Simulation summary

zirconium trisulphide (ZrS₃) (P2₁/m), N substituting for S (site 3 of 3), +2% biaxial strain in the (001) plane, 1/24 doping by DFT (LDA) -> net spin moment of the cell 1 μB, largest spin moment on one atom 0.366 μB
Sc₄InAlBN₇ (Cm) by DFT (PBE) -> formation energy -1.04 eV per atom